the aqueous cleavage of the Si-Si bond of SiH3-SiH3 (a cluster model of silicon) by HF, no further explicit waters, etchant at 1 mol/L, direct path with no adduct by PBE0-D3(BJ)/SMD//B3LYP-D4 (remark: this method missed its lab check; the change with temperature is unreliable) → log10 of the Eyring rate per bond in s⁻¹ (80 °C, 1 mol/L of etchant) -15.2
amorphous In-Ga-Zn oxide (In:Ga:Zn = 2:1:3), O atom (bonded to 2 In and 2 Zn; 2.35 Å from the defect) at interstitial H (charge -1; as H on metal; nearest metals Zn at 1.9 Å, In at 1.9 Å, Zn at 2.1 Å, Zn at 2.2 Å and In at 3.4 Å) by DFT (r2SCAN) (remark: not checked against measurements; a learned potential made the glass; usually not the lowest form at this charge; includes a lasting rearrangement of the glass; without the cell's charged background, about 0.2 eV higher per unit of positive charge; with the core hole its sign may differ) → initial-state O 1s binding-energy shift (relative to its element's mean in the defect-free film) -0.22 eV, initial-state O 1s binding-energy shift (relative to the same atom without the defect) -0.22 eV
Sn-doped wurtzite ZnO with Sn on 2.08% of cation sites and charge-compensating vacancies on 2.08% of cation sites, fully relaxed, single Zn₄₆SnO₄₈ SQS by DFT (PBEsol) (remark: not checked against measurements; the gap is narrow, which makes responses unsure) → electromechanical coupling kt² 9.1 %
single Sn adatom on monolayer h-BN by r2SCAN+rVV10 → distance to the nearest N atom (at its lowest site) 2.64 Å, height above the clean surface's outermost atom (at its lowest site) 2.83 Å, Bader charge (at its lowest site) 0.03 e, magnitude of its Hirshfeld spin moment (at its lowest site) 1.67 μB
monoclinic P21/c Hf₀.₅Zr₀.₅O₂ co-doped with Ga (6.25%) and P (6.25%) on the cation sublattice, fully relaxed, single Hf₁₄Zr₁₄Ga₂P₂O₆₄ SQS by DFT-LDA (remark: not checked against measurements) → mean optical permittivity 4.94
cubic scandia in Ia3̄, interstitial hydrogen adjacent to a zirconium-on-scandium substitution, charge 0, on the Sc site with 6 O at 2.08 to 2.16 Å, atom: Zr with 1 H at 2.03 Å and 6 O at 2.07 to 2.22 Å, part of the defect by HSE06 ΔSCF on r2SCAN geometries (remark: such values missed their lab check, which had only other elements) → core-level Zr 3d binding-energy shift (relative to Zr on Sc's site at charge +1) -0.48 eV
HfO2 in Pca21, Mg on Hf's site next to Ti on Hf's site, charge -1, spin 1/2, about C1 symmetry, nucleus: Mg with 7 O at 2.08 to 2.46 Å, part of the defect, 2.08 Å from the atom with the most spin by hybrid DFT (HSE06) (remark: this charge is never the stable one; the electron may be partly the host's own; the isotropic part lacks core polarization) → isotropic ²⁵Mg hyperfine coupling a 2.93 MHz, axial ²⁵Mg hyperfine coupling b (A∥ = a + 2b) -0.25 MHz
wurtzite ZnO in P63mc, Si on Zn's site next to a vacancy of Zn, charge 0, C1 symmetry, local vibrational mode: the 3rd highest of 5 found about its light atoms by PBEsol at r2SCAN's lattice (remark: its lab check passed, but had no case like this; further local modes may be missing) → harmonic wavenumber 779 cm-1
niobium mononitride in P6̄m2, Clᵢ migration, Cl on the N site with that atom kicked out in the ground state, along the fastest diffusion direction, [001] by PBEsol + harmonic transition-state theory on rescaled r2SCAN geometries and vibrations (remark: not checked against measurements; the small cell strains the interstitial, raising its energy; the small cell strains the saddle, raising its energy; a lower path may have been missed; most of the impurity would be trapped at vacancies, so a measured diffusivity would be lower; reaching this path from the most stable site may cost more) → log10 of the diffusivity in m²/s (100 °C) -51.0, log10 of the diffusivity in m²/s (400 °C) -31.3, log10 of the diffusivity in m²/s (800 °C) -22.1, activation energy of diffusion (Arrhenius slope at 400 °C) 3.28 eV, log10 of the diffusion prefactor D0 in m²/s (400 °C) -6.7
alpha-aluminum oxide in R3̄c, interstitial molybdenum, charge +1, spin 1/2, about Ci symmetry, nucleus: Al with 6 O at 1.83 to 2.00 Å, 2.85 Å from the atom with the most spin, mean of 2 alike by hybrid DFT (HSE06) (remark: the isotropic part lacks core polarization) → principal ²⁷Al hyperfine value (smallest in size) 3.64 MHz, principal ²⁷Al hyperfine value (middle in size) 3.99 MHz, principal ²⁷Al hyperfine value (largest in size) 5.49 MHz
ordered inverse spinel zinc orthostannate in P4₁22, interstitial copper, optimal growth conditions for doping, Cu at 0 eV on a chemical-potential scale where the pure element is 0 by r2SCAN with HSE06 band edges (remark: a lower state may be missing; not checked against measurements) → formation energy with Fermi level at valence band top (charge +2) -2.11 eV, formation energy with Fermi level at valence band top (charge +1) -0.35 eV, formation energy with Fermi level in mid gap 1.16 eV
aqueous etching reaction in which HF acts with H₃PO₄ to split the Si–N bond of Si(NHSiH₃)₂(NH₂)-NH₂ (a model cluster for Si3N4), extra explicit H2O: 3, etchant: 1 mol/L, preassociated, mechanism: associative by ωB97M-V/SMD//B3LYP-D4 (remark: this method missed its lab check) → electronic energy of the reactant complex relative to the separated reactants -81.6 kJ/mol, electronic energy of the first transition state relative to the separated reactants (Si-F forms) -81.1 kJ/mol, electronic energy of the intermediate relative to the separated reactants (adduct) -167.6 kJ/mol, electronic energy of the second transition state relative to the separated reactants (Si-N breaks) -109.8 kJ/mol, electronic energy of the product complex relative to the separated reactants -161.8 kJ/mol
an O vacancy with added H and OH near the interface of amorphous SiO2 on monolayer MoS2, 1.8 Å into the amorphous SiO2 from interface 1 by HSE06+D3(BJ) (remark: one site in one model; includes a wider rearrangement of the stack; a lower structure may be missing; not checked against measurements) → binding energy (positive if bound) relative to a free H atom and a free OH radical (Fermi level at the VBM of monolayer MoS2) 7.07 eV
tetragonal (P42/nmc) HfO2 with Sc on 3.12% of the cation sites and P on 3.12% of the cation sites, stress-free, one quasi-random Hf30ScPO64 cell by r2SCAN+rVV10 → effective coordination number of Sc 6.5, mean bond length of Sc 2.166 Å, effective coordination number of Hf 6.5, mean bond length of Hf 2.128 Å, effective coordination number of P 4.0, mean bond length of P 1.563 Å
AlN(101̄0) with each topmost Al capped by one NH₂ and each topmost N by one H, etch step *Al + *NH + HF(g) + NH3(g) → *Al-F + *NH-H + NH3(g) (HF splitting its H-F bond over Al and NH, with NH3 as the proton's relay), supercell cross-section 0.93 nm² by RPBE//r2SCAN+rVV10 (remark: not checked against measurements) → co-adsorption energy of both molecules before reaction (negative if bound) -0.37 eV
tungsten in Pm3̄n, dissolved Mo by DFT (r2SCAN) (remark: this method missed its lab check on differences between solutes) → equilibrium activation energy of diffusion by vacancies, from its most stable site 6.69 eV
ordered Ga₀.₁₂₅Al₀.₈₇₅N in Cm, selenium-on-nitrogen substitution, ordered alloy, Wyckoff position 4b coordinated by 3 Al and 1 Ga atoms at 1.90 Å on average by DFT (r2SCAN) → Bader charge of the Se atom (defect charge +1) -1.48 e
monoclinic ZrO2 in P21/c, Sc on Zr's site, charge 0, spin 1/2, about C1 symmetry, nucleus: O with 2 Zr at 2.02 to 2.13 Å and 1 Sc at 2.06 Å, 2.79 Å from the atom with the most spin by hybrid DFT (HSE06) (remark: a lower, rearranged state exists) → isotropic ¹⁷O hyperfine coupling a -4.79 MHz, axial ¹⁷O hyperfine coupling b (A∥ = a + 2b) -4.70 MHz, quadrupole coupling eQVzz/h of ¹⁷O 0.58 MHz, field-gradient asymmetry η 0.41, net spin on the atom (in its Voronoi cell) 0.026 electrons, net s spin on the atom (in its PAW sphere) 0.001 electrons
tetragonal Hf₀.₅Zr₀.₅O₂ in P42/nmc with La at 6.25% of the cation sites, compensating O vacancies at 1.56% and non-compensating O vacancies at 1.56% of the O sites, fully relaxed, single Hf₁₅Zr₁₅La₂O₆₂ SQS by DFT (r2SCAN) (remark: not checked against measurements; the tetragonal cell is distorted, and is tetragonal only on average) → computed band gap (counting any defect levels) 1.44 eV
(CH₃)₃CNH₂ on EtCp-precovered Mo(110) (2.3 EtCp/nm²), cell cross-section 1.75 nm^2 by r2SCAN+rVV10//rev-vdW-DF2 (remark: the same calculation in rev-vdW-DF2 missed its lab check on clean surfaces) → adsorption energy (negative if bound) -0.84 eV
a single Mn adatom on TiN(111), with a full layer of NH in the places of the next N by rev-vdW-DF2 (remark: the same calculation in r2SCAN+rVV10 missed its lab check on barriers; functionals disagree on its spin; an idealized termination) → hopping diffusion barrier in the easiest direction 0.780 eV
an extra B atom in amorphous WSi2, in one cell, at the most stable site, with nearby atoms Si 1.99, Si 2.03, Si 2.04, Si 2.14, W 2.27, W 2.29 Å away by DFT (r2SCAN) (remark: a learned potential made the glass) → vibrational frequency of B in the fixed host (lowest of three modes) 461 cm⁻¹, vibrational frequency of B in the fixed host (middle of three modes) 637 cm⁻¹, vibrational frequency of B in the fixed host (highest of three modes) 698 cm⁻¹
α-cristobalite SiO2(101) with 4.9 single silanols per nm², reaction O-InMe2* + H2O2 → O-InMe(OMe)* + H2O (oxidant's insertion; following O-H* + InMe3 → O-InMe2* + CH4; the grafted In is bonded to one O and one OH of the surface), 1.63 nm² cell by transition-state theory on r2SCAN+rVV10 (remark: not checked against measurements; a higher saddle may lie on the way; other bonds change too) → log10 of the rate constant of crossing the barrier in s⁻¹ (from the adsorbed state, 300 °C) 5.1, log10 of the rate constant of crossing the barrier in s⁻¹ (from the adsorbed state, 400 °C) 6.4
Nb_Mg-doped MgZnO₂ (Pmc21) at 12.5% site fraction, 2.6×10²¹ Nb/cm³, ordered alloy, periodic dopants in charge state q = 0, undoped lattice parameters from r2SCAN, w/o SOC by LAK on r2SCAN geometries (remark: not checked against measurements) → Fermi level above the conduction band edge (undoped host with as many electrons in jellium) 1.561 eV